r²SCAN+rVV10 on rev-vdW-DF2 geometries run on unmodified TiN (100) surface, ordered monolayer of the amine C12H27N (R-NH2 → RNH2*, R = dodecyl), molecular coverage 3.2 nm⁻², 2 per periodic cell (remark: not checked against measurements) finished: per-molecule reaction energy ΔE_r (from the uncoated surface and gaseous reactant, ΔE_r < 0 favorable) = -1.97 eV, work function Φ of the uncoated substrate = 2.79 eV
rev-vdW-DF2 run on (110) face of bare tungsten, ordered monolayer of the amine C12H27N (R-NH2 → RNH2*, R = dodecyl), molecular coverage 3.54 nm⁻², 1 per periodic cell (remark: not checked against measurements) finished: per-molecule reaction energy ΔE_r (from the uncoated surface and gaseous reactant, ΔE_r < 0 favorable) = -2.17 eV, reaction energy per unit area relative to the uncoated surface and gas-phase molecules (negative = favorable) = -7.7 eV/nm², work function Φ of the uncoated substrate = 5.07 eV